First-principles data

crystal  symmetry  method  energy of formation [eV per atom]
MnTiO3F  Cc  r²SCAN+U  -2.83
FeCr3TiTe6  R3  DFT (r2SCAN)  -0.43
Fe2GeO5  Cc  DFT (r2SCAN)  -1.68
SrLaMnSbO6  Pc  r²SCAN+U  -2.73
CuC5  P-3m1  r²SCAN+rVV10  0.02
SrCuS2O6  P-1  hybrid DFT (HSE06)  -1.74
Cu3SnS4  Pmm2  r²SCAN+rVV10  -0.39
V2CoH6  Immm  DFT (r2SCAN)  -0.14
CuPd2F6  P-1  DFT (r2SCAN)  -1.53
YNiZn4  P-6m2  DFT (r2SCAN)  -0.35
Y2Ge  Pmma  DFT (r2SCAN)  -0.79
CrS2  I-42d  r²SCAN+rVV10  -0.48
CuGe3  Cmmm  DFT (r2SCAN)  0.07
ScZn2Ga  Cmcm  DFT (r2SCAN)  -0.44
V3CrB6  Amm2  DFT (r2SCAN)  -0.75
BaPdIn4  Cmcm  DFT (r2SCAN)  -0.56